DFT results

| compound | space group | functional | modulus of elasticity in shear [GPa] | E [GPa] | Poisson's coefficient ν | ρ<sub>calc</sub> [g cm⁻³] | bulk modulus (K) [GPa] | A^U |
|---|---|---|---|---|---|---|---|---|
| Na<sub>2</sub>Ca<sub>3</sub>Ta<sub>2</sub>O<sub>9</sub> | R32, No. 155 | r2SCAN meta-GGA | 46.2 | 114 | 0.23 | 4.98 | 64.7 | 0.84 |
| Ca<sub>8</sub>As<sub>5</sub>S | I-4, No. 82 | r²SCAN+rVV10 | 28.5 | 72.0 | 0.26 | 3.50 | 50.4 | 0.43 |
| YMgAgAu | F-43m, No. 216 | r2SCAN meta-GGA | 20.5 | 56.9 | 0.39 | 8.38 | 82.6 | 0.00 |
| Ho<sub>11</sub>In<sub>6</sub>Si<sub>4</sub> | I4/mmm, No. 139 | r2SCAN meta-GGA | 45.8 | 114 | 0.24 | 8.34 | 73.0 | 0.06 |